{"formula": "reaction CH3* → CH2* + H* on Ru/Si-terminated CsCl-type RuSi(110) precovered with 8.2 CH3 per nm²", "case": "supercell area of 0.97 nm²", "xc": "r²SCAN+rVV10//rev-vdW-DF2", "remark": "not checked against measurements; the surface itself rearranges; the layer rearranges into a higher form than its reference, and a lower one may exist", "reaction energy with each species adsorbed separately [eV]": -0.02}